First-principles data

interface between WSi3 and amorphous HfO2 by r2SCAN with HSE06 band edges (remark: a learned potential made the glass; doubtful) → p-type SBH 3.98 eV
Sr(111) in contact with TaN-terminated Ta2N(−12−11) (ε-Fe2N structure) by r2SCAN+rVV10 → work of separation (WoS) 1.72 J m⁻², interface distance d_int 2.78 angstrom
Pnnm OsSb2(101) on Pm-3m BaSnO3(100) by r2SCAN+rVV10 → work of interfacial separation 1.40 J m⁻², minimum atom–atom distance between film and substrate 2.07 angstrom, interface dipole 0.809 eV
FeAsTe in P21/c by DD-r2SCANH with spin-orbit coupling → computed band gap 1.20 eV
Si/Si0.34375Ge0.65625 on Si0.5Ge0.5(001) by HSE06 + spin-orbit coupling → conduction band step from Si to Si0.34375Ge0.65625 0.548 eV, valence band step from Si0.34375Ge0.65625 to Si -0.430 eV, computed band gap of Si 0.793 eV, computed band gap of Si0.34375Ge0.65625 0.911 eV
cubic HfB12(110)/cubic Ti2C(110), coincidence cell 2 by r2SCAN+rVV10 → work of interfacial separation 5.14 J m⁻², minimum atom–atom distance between film and substrate 2.06 angstrom, work function of HfB12 minus that of Ti2C 1.57 eV
half-Heusler NbFeSb by r²SCAN → magnetization M 0.00 μ_B/atom
chalcopyrite CaGeN2(100)/rhombohedral GeTe(11-20) by r2SCAN+rVV10 → work of interfacial separation 1.31 J m⁻², minimum atom–atom distance between film and substrate 1.89 angstrom, interface dipole -1.81 eV
perovskite YCrO3(100)/cubic Si(110), coincidence cell 2 by r2SCAN+rVV10 → work of interfacial separation 2.41 J m⁻², minimum atom–atom distance between film and substrate 1.69 angstrom, interface dipole -1.34 eV
hexagonal LaSeF(10-14)/PbFCl-type BaHCl(001), coincidence cell 3 by r2SCAN+rVV10 with HSE06 band edges → valence band step from BaHCl to LaSeF 0.811 eV, conduction band step from BaHCl to LaSeF -1.17 eV
β-ZrMo2O8(20-1)/cubic Si(111), coincidence cell 2 by r2SCAN+rVV10 with HSE06 band edges → valence band step from Si to ZrMo2O8 -3.12 eV, conduction band step from Si to ZrMo2O8 0.0904 eV
Nb(110) in contact with TiAl-terminated Ti3AlC(111) (antiperovskite structure) by r2SCAN+rVV10 → work of separation (WoS) 4.51 J m⁻², work of adhesion (lesser of the work of separation and twice the metal surface energy) 4.51 J m⁻², angle of contact 34.8 degrees, interface distance d_int 2.31 angstrom
trigonal CaMg2Sb2(0001)/cubic SiGe(110), coincidence cell 2 by r2SCAN+rVV10 with HSE06 band edges → valence band step from SiGe to CaMg2Sb2 -0.167 eV, conduction band step from SiGe to CaMg2Sb2 -0.000721 eV
Fm-3m NbN(100) on Fm-3m Rb2Te(111) by r2SCAN+rVV10 → minimum atom–atom distance between film and substrate 3.13 angstrom, interface dipole 1.61 eV
La3Si on amorphous HfO2 by r²SCAN (remark: a learned potential made the glass; this method failed a lab check: effective work function on HfO₂) → effective work function (EWF) 3.24 eV
Cmcm Nb2B3(111) on P63/mmc Pt2B(0001) by r2SCAN+rVV10 → work of interfacial separation 3.66 J m⁻², minimum atom–atom distance between film and substrate 2.10 angstrom, work function of Nb2B3 minus that of Pt2B -1.12 eV
orthorhombic ScSi(111)/rhombohedral InGaZnO4(11-20) by r2SCAN+rVV10 → minimum atom–atom distance between film and substrate 1.73 angstrom, interface dipole 0.136 eV
interface between IrMg and amorphous ZrO2 by r2SCAN with HSE06 band edges (remark: a learned potential made the glass; doubtful) → p-type SBH 4.26 eV
α-Al(100)/cubic TiPtGe(100) by r2SCAN+rVV10 (remark: this method failed a lab check: work of separation) → work of interfacial separation 2.74 J m⁻²
rhombohedral LiCoO2(10-14)/tetragonal AlInP2(001) [zincblende (100)] by r2SCAN+rVV10 → work of interfacial separation 1.00 J m⁻², minimum atom–atom distance between film and substrate 2.16 angstrom, interface dipole -0.222 eV
Pn-3m Cu2O(110) on R-3m RbSmO2(10-14), fit 2 by r2SCAN+rVV10 → work of interfacial separation 1.51 J m⁻², minimum atom–atom distance between film and substrate 1.84 angstrom, interface dipole 2.13 eV
R3m InSe(0001) on Fd-3m Si(110), fit 3 by r2SCAN+rVV10 → work of interfacial separation 0.697 J m⁻², minimum atom–atom distance between film and substrate 2.30 angstrom, interface dipole 0.538 eV
Sr3Al2As4 in C2/c by r2SCAN+rVV10 → compression modulus 51 GPa
P63/mmc Mg(0001) on P4/nmm ZrS(001) by r2SCAN+rVV10 → work of interfacial separation 0.668 J m⁻², minimum atom–atom distance between film and substrate 2.68 angstrom, work function of Mg minus that of ZrS 0.460 eV